With HSE06, we obtain for the (110) surface of Na4Ga3Ge3O12Br in P-43n (ending in half a plane of Na2O2Br over GaGe, from the bulk band edges) an electron affinity of 3.1 eV.